DFT results

Al2 Mg1 O6 V1 in #1 by r²SCAN+U -> single-axis rms displacement u_rms (Mg, 0 K) 0.048 Å, single-axis rms displacement u_rms (Al, 0 K) 0.043 Å, single-axis rms displacement u_rms (V, 0 K) 0.036 Å, single-axis rms displacement u_rms (O, 0 K) 0.050 Å